NbSi3C4 (space group P3m1)
functional: rSCAN
density of states within about 0.4 eV of the Fermi energy: 0.287 states/eV per atom

titanium nickel silicide (TiNiSi2) (space group P4/mmm), V_{Ti}^0 defect, 32-atom cell
functional: PBEsol
density of states within about 0.4 eV of the Fermi energy: 0.510 states/eV per atom

Ag-Cu-Sn compound Ag5CuSn2 (space group Pm), Au_{Ag} defect (site 2 of 5), under +0.8% of biaxial strain in the (001) plane (on the ordered crystal's own axes), 20% Au
functional: WC
density of states within about 0.4 eV of the Fermi energy: 0.270 states/eV per atom

Ba-Al-Pb compound Ba5Al5Pb (space group P-6m2), Zn_{Al} defect (3-fold site), 1 in 15
functional: r2SCAN
remark: doubtful: the cells may differ in a second way, such as a distortion that only some of them made, so their differences needn't come from the stated change
density of states within about 0.4 eV of the Fermi energy: 0.386 states/eV per atom